Q: What does r²SCAN give for H in an interstitial position in Y2(CN2)3 (yttrium carbodiimide) [C2/m]?
A: The volume that one added H atom takes up is 1.5 Å³ and the change of the cell's net moment with one H atom added is 0.00 μB.

Task: estimate the r²SCAN result for H in an interstitial position in ThFeAsN [P4/nmm].
Answer: volume that one added H atom takes up 2.6 Å³ and change of the cell's net moment with one H atom added 0.97 μB

Q: What does r²SCAN give for H in an interstitial position in Zr5Al3N [P6_3/mcm]?
A: The volume that one added H atom takes up is 3.0 Å³ and the change of the cell's net moment with one H atom added is 0.00 μB.

Task: estimate the r²SCAN result for interstitial H in MgSnN2 [Pna21].
Answer: volume that one added H atom takes up 11.7 Å³ and change of the cell's net moment with one H atom added 0.00 μB